Simulation summary

[LDA] YScInN3 in P-3m1, P-3m1 order with 0% unlike pairs (remark: doubtful: it includes the strain energy of another functional's geometry): E_f = -1.40 eV per atom
[MACE-MPA-0 (machine-learned potential)] ZnCdGa4O8 in No. 216: E_f = -1.85 eV per atom
[PET-MAD-S 1.6 (machine-learned potential)] Rb2Na2PBr in P4mm: E_f = -0.93 eV per atom
[r2SCAN] rock-salt GeC: E_f = 1.25 eV per atom